compound & case & functional & remark & result \\
\hline
product complex of the gas-phase protolysis Cu(acac)2 + HI → Cu(acac)I + Hacac & doublet; Hacac: acetylacetone (enol), acac: acetylacetonate & r²SCAN-D4//ωB97X-D3(BJ) & not checked against measurements & enthalpy at 298 K relative to the separated reactants -58.5 kJ/mol \\
gaseous CoCl2(OH) & name: dichloro(hydroxo)cobalt & CCSD(T)//ωB97X-D3(BJ) & not checked against measurements & vertical ionization energy 11.07 eV; adiabatic ionization energy (the cation is rearranged) 10.70 eV; vertical electron affinity 3.51 eV; adiabatic electron affinity 3.79 eV \\